Simulation summary

- α-cristobalite SiO2(101) with a single-silanol density of 4.9 nm⁻², reaction O-AlMeCl* + H2O → O-AlMe(OH)* + HCl (co-reactant's ligand exchange; following O-H* + AlMe2Cl → O-AlMeCl* + CH4; the grafted Al is bonded to one O and one OH of the surface), cell area 1.63 nm²: transition-state theory on HSE06-D3(BJ)//r2SCAN+rVV10 with a CCSD(T) cluster correction (remark: r2SCAN+rVV10 missed its lab check on barriers; a higher saddle may lie on the way) decadic logarithm of the unimolecular rate constant (s⁻¹) for reaction of the adsorbed complex at 400 °C 2.1